Simulation summary

bare Co(0001), surface Co atom (bonded to 9 Co, and to O of the adsorbate; 0.2 Å above the adsorbate-free surface's top heavy atom) beside intact adsorbed HCOOH, coverage 1.19 per nm² by PBEsol ΔSCF on r²SCAN+rVV10 geometries (remark: its calibration, in a metal, may not carry over; about the mean of a spin-split line) => Fermi-referenced Co 2p3/2 XPS binding energy calibrated to a single measured peak 778.22 eV
pristine CoSi₂(111) terminated by a complete Si–Co–Si triple layer, surface Co atom (bonded to 7 Si, and to 2 C of the adsorbate; 0.6 Å below the adsorbate-free surface's top heavy atom) beside intact adsorbed C2H2, surface coverage 0.91 nm⁻² by RPBE ΔSCF on r²SCAN+rVV10 geometries (remark: its lab check passed, but had no case like this; its calibration, in a metal, may not carry over) => Fermi-referenced Co 2p3/2 XPS binding energy calibrated to a single measured peak 778.56 eV